First-principles data

crystal & symmetry & system & method & result \\
\hline
MnMgP(100) surface & No. 129 & d$_{slab}$ = 7.4 Å & PBEsol & density of states within about 0.2 eV of the Fermi level 0.591 states/eV per atom; spin polarisation near the Fermi level 11.47 %; largest spin moment on one atom 2.300 μB \\
Sc$_2$Se$_3$ & No. 164 & two-dimensional structure, thickness 1 layer & HSE06+D3 & cleavage energy 0.21 J/m² \\